Computed values

Task: estimate the AM05 result for cubic BiAlO3 (under 5 GPa).
Answer: me* 0.19 m₀

Task: estimate the DFT (PBE) result for Al2GaBN4 (P3m1, trigonal).
Answer: me* 0.33 m₀